DFT results

| crystal | symmetry | case | theory | result | measured |
|---|---|---|---|---|---|
| titania | P6422 | under biaxial strain of -1% in the (0001) plane | GGA-PBEsol | cell length a 5.651 Å; c-axis length 6.353 Å; density 2.264 g/cm³; average nearest-neighbor distance 1.805 Å; shortest O–neighbor distance in the first coordination shell 1.805 Å; distance from O to its farthest first-shell neighbor 1.805 Å | unstrained TiO2 (phase not stated): density = 4.1 g/cm³ |
| Ni3WO6 | R3 | - | GGA-PBEsol | density 7.652 g/cm³; average nearest-neighbor distance 1.933 Å; cell length a 4.968 Å; c-axis length 13.89 Å; average distance from the W site to its 6 nearest neighbors 1.953 Å | - |